Computed values

1. Ag [Fm-3m], P on Ag's site: PBEsol (remark: this method missed its lab check) change in formation energy at a hydrostatic volume change of -1.5% -12 meV, change in formation energy at a hydrostatic volume change of +1.5% 12 meV, change in formation energy at -2% biaxial strain in the (111) plane -20 meV, change in formation energy at +2% biaxial strain in the (111) plane 28 meV, change in formation energy at -1% strain under uniaxial stress along [100] -2 meV, change in formation energy at +1% strain under uniaxial stress along [100] -1 meV
2. diamond cubic silicon, interstitial C atom (Cᵢ), in its lowest form at each charge: HSE06 change in formation energy at a hydrostatic volume change of -1.5% (charge -1, Fermi level at the valence band top) 54 meV, change in formation energy at a hydrostatic volume change of +1.5% (charge -1, Fermi level at the valence band top) -55 meV, change in formation energy at -2% biaxial strain in the (001) plane in the most favourable orientation (charge -1, Fermi level at the valence band top) -420 meV, change in formation energy at -1% strain under uniaxial stress along [110] in the most favourable orientation (charge -1, Fermi level at the valence band top) -196 meV, change in formation energy at +1% strain under uniaxial stress along [110] in the most favourable orientation (charge -1, Fermi level at the valence band top) -114 meV
3. beta-silicon nitride, Al dopant on a Si site (AlSi), in its lowest form at each charge: HSE06 (remark: not checked against measurements) change in formation energy at a hydrostatic volume change of -1.5% (charge -1, Fermi level at the valence band top) 113 meV, change in formation energy at a hydrostatic volume change of +1.5% (charge -1, Fermi level at the valence band top) -113 meV, change in formation energy at -2% biaxial strain in the (001) plane (charge -1, Fermi level at the valence band top) 185 meV, change in formation energy at +2% biaxial strain in the (001) plane (charge -1, Fermi level at the valence band top) -206 meV, change in formation energy at -1% strain under uniaxial stress along [100] in the most favourable orientation (charge -1, Fermi level at the valence band top) 8 meV, change in formation energy at +1% strain under uniaxial stress along [100] in the most favourable orientation (charge -1, Fermi level at the valence band top) -45 meV
4. 4H-silicon carbide [P6₃mc, #186], interstitial Au atom (Auᵢ), in its lowest form at each charge: HSE06 (remark: not checked against measurements) change in formation energy at a hydrostatic volume change of -1.5% (charge +2, Fermi level at the valence band top) 379 meV, change in formation energy at a hydrostatic volume change of +1.5% (charge +2, Fermi level at the valence band top) -367 meV, change in formation energy at -2% biaxial strain in the (001) plane (charge +2, Fermi level at the valence band top) 993 meV, change in formation energy at +2% biaxial strain in the (001) plane (charge +2, Fermi level at the valence band top) -718 meV, change in formation energy at -1% strain under uniaxial stress along [100] in the most favourable orientation (charge +2, Fermi level at the valence band top) 284 meV, change in formation energy at +1% strain under uniaxial stress along [100] in the most favourable orientation (charge +2, Fermi level at the valence band top) -112 meV